chalcopyrite CuGaSe2 (I-42d), +1.6% uniaxial strain along [100], other dimensions held | HSE06 | calculated electronic band gap 1.29 eV [experiment: unstrained CuGaSe2 (chalcopyrite, I-42d): band gap 1.7 eV (298 K)]
magnesium orthosilicate (Mg2SiO4) (I-42d, No. 122), at p = 1.5 GPa | HSE06 | calculated electronic band gap 6.63 eV [experiment: Mg2SiO4 (forsterite, Pnma) at ambient pressure: band gap 8.4 eV (single crystal)]
ordered In0.5Al0.25Ga0.25P0.75As0.25 (Cm, No. 8), biaxial ε∥ = +1%, (010) plane | PBEsol | calculated electronic band gap 0.79 eV
InSbSe3 (R3c, No. 161) | vdW-DF | calculated electronic band gap 0.87 eV [experiment: InSbSe3 (α, orthorhombic): band gap 1.1 eV]
Au2BaGa2 (I4/mmm, No. 139) | HSE12s | calculated electronic band gap 0.00 eV
MgTl2Se4 (P-42m), on the lattice of MgIn2Se4 | HSE06 | calculated electronic band gap 1.09 eV
AlGaNP (P3m1, No. 156), +4.5% uniaxial strain parallel to [0001] | PBEsol | calculated electronic band gap 0.00 eV
Ti3InN (Pm-3m), -1% biaxial strain in the (001) plane | PBEsol | calculated electronic band gap 0.00 eV